Q: What does HSE06 give for PrSc3B4O12 in R32, rhombohedral?
A: The largest on-site spin moment is 1.898 Bohr magnetons.

Q: What does GFN1-xTB (tight binding) give for RuCo2Ni2Si10 in I4mm (at 12 GPa)?
A: The cell volume per atom is 13.5 Å^3/atom.

Task: estimate the PBEsol result for MgZn2O3 in Imm2, orthorhombic (+1.2% [001] uniaxial strain).
Answer: min. optical phonon freq. at Γ (imag. as negative) 117.8 cm-1, average ε∞ 4.168 and direction-averaged n(0) 2.042

Q: What does PET-OMat-S (machine-learned potential) give for Na4HgSb2 in R-3m, rhombohedral?
A: The bulk modulus B is 16 GPa.